When AgBiSBr2 (Cmcm, No. 63) (on the lattice of AgBiSCl2) is calculated with HSE, the calculated min. direct gap is 1.453 eV. When SrN3I (P21/m, No. 11) is calculated with GGA-PBEsol, the calculated min. direct gap is 2.795 eV. We ran HSE on Al4PAs3 (Pmm2) (-4.5% uniaxial strain along [001], other dimensions held) and found that its calculated min. direct gap is 1.754 eV. When ordered MgGe0.5Si0.5Sb2 (I-4, No. 82) is calculated with GW (G₀W₀@HSE06), the calculated min. direct gap is 1.556 eV.